a-InGaZnO4 cooled at a rate of 3 × 10¹² K/s, O atom (of a hydroxyl; neighbours Zn at 1.99 Å (which has 5 O), Zn at 2.00 Å (4 O), In at 2.24 Å (7 O); H at 0.984 Å; 0.98 Å from the defect) at interstitial H (charge -1; as a hydroxyl; nearest metals Ga at 2.4 Å, Zn at 2.5 Å, Zn at 2.6 Å, In at 2.7 Å and In at 2.8 Å); HSE06 ΔSCF on r2SCAN geometries (remark: a learned potential made the glass; metals trap two of the electrons, and in HSE06 such forms are almost never as stable as charge +1; includes a lasting rearrangement of the glass; without the cell's charged background, about 0.2 eV higher per unit of positive charge); O 1s chemical shift in binding energy, referenced to the average of all O sites in the defect-free film 1.02 eV
pair of neutral Y and Nb atoms in vacuum, lowest-lying state found, measured from the free-atom dissociation limit; scalar-relativistic LDA (remark: not checked against measurements); pair potential V(r) at r = 1.4 Å 28.23 eV; pair potential V(r) at r = 1.5 Å 15.83 eV; pair potential V(r) at r = 1.6 Å 7.846 eV; pair potential V(r) at r = 1.8 Å -0.160 eV; pair potential V(r) at r = 2 Å -2.691 eV; pair potential V(r) at r = 2.2 Å -3.445 eV
hydroxylated monoclinic HfO2(-111), with 2.3 terminal OH and 2.3 bridging OH per nm², band of the bend of OH bonded to Hf (one mode per cell) at the reacting site before the step OH* + CF3COOH → O2CCF3* + H2O, 1.3 nm² cell; r2SCAN+rVV10 (remark: not checked against measurements); IR band intensity per simulation cell (electric field along the surface normal) 26 km/mol
(010)-oriented monoclinic HfO2 between two (001)-oriented TiN electrodes with O added at an areal density of 7.5 nm⁻², model's 4 Hf atoms bonded to eight O in the monoclinic HfO2(010) in a stack; PBEsol on r2SCAN geometries (remark: atoms' shifts narrowly missed their lab check; one small model of the interface; the shift's zero is unsure by a few tenths of an eV; the frozen core made Hf's shifts 21% too large in test molecules); mean Hf 4f binding energy shift in the initial-state approximation with respect to the average line position in monoclinic HfO2(010) at 3 to 5.5 Å from the metal 0.30 eV; min ΔE_init(Hf 4f) relative to the mean binding energy 3–5.5 Å from the metal in monoclinic HfO2(010) 0.20 eV; maximum initial-state (IS) Hf 4f core-level binding-energy shift, with zero at the mean line 3–5.5 Å into the monoclinic HfO2(010) from the metal 0.39 eV
N on O's site in a stack of amorphous Al2O3 between Ru(0001) electrodes, 1.4 angstrom from the electrode's outer atomic plane at interface no. 1, bonding partners 2 Al and 1 Ru, 10.5×10¹³ per square centimetre; GGA-PBEsol (remark: one site in one model; the defect moves or rebonds away from this site; only its sign was checked against measurements); change in electron barrier height, ΔΦB,n (positive = higher EWF) -0.19 eV
cubic indium phosphide (F-43m, #216), O atom occupying a P lattice site (O_P), +1 charge state, 1 × 10²⁰ defects per cm³, at 300 K within the relaxation time approximation, excluding scattering by free carriers; PBEsol (partly with r2SCAN force constants) + T-matrix and Boltzmann transport (remark: the same calculation in r2SCAN missed its lab check on dopants that give free carriers; the defect's scattering is probably a little low; the change in the bonds probably reaches beyond the atoms calculated); phonon frequency at 50% cumulative lattice thermal conductivity 1.3 THz; cutoff phonon mean free path for 50% accumulation of κ_lat 500 nm
Si(110), with one H on each top Si atom versus amorphous SiO2 with 4.1 OH per nm², initial uptake of SiH3Cl with no inhibitor, precursor at 10 Pa; transition-state theory on ωB97M-V//r2SCAN+rVV10 (no better than guessing on published processes) (remark: r2SCAN+rVV10 missed its lab check on sticking probabilities; first steps on ideal surfaces, not a film's selectivity; one patch of a glass that a learned potential made; the limits are for a further step that takes 1 s or no time; the slab has a lower form; this approach missed its lab check on selectivity); lower limit of log10 of the uptake rate on H-terminated Si(110) over that on SiO2 (400 °C) -12.3; lower limit of log10 of the uptake rate on H-terminated Si(110) over that on SiO2 (500 °C) -10.6; lower limit of log10 of the uptake rate on H-terminated Si(110) over that on SiO2 (600 °C) -9.3; upper limit of log10 of the uptake rate on H-terminated Si(110) over that on SiO2 (400 °C) -9.1; upper limit of log10 of the uptake rate on H-terminated Si(110) over that on SiO2 (500 °C) -7.9; upper limit of log10 of the uptake rate on H-terminated Si(110) over that on SiO2 (600 °C) -6.9
reaction Mo((CH3)3CN)2(N(CH3)2)2(g) + 9 CH3CH2OH(g) → Mo(s) + 9 CH3CHO(g) + 2 N2(g) + 12 CH4(g); optB88-vdW//rev-vdW-DF2 (remark: this method missed its lab check, putting depositions too far uphill); reaction energy (electronic) 0.53 eV; free energy change of the reaction at 200 °C, 1 bar of each gas -10.17 eV; free energy change of the reaction at 300 °C, 1 bar of each gas -12.05 eV; free energy change of the reaction at 400 °C, 1 bar of each gas -13.91 eV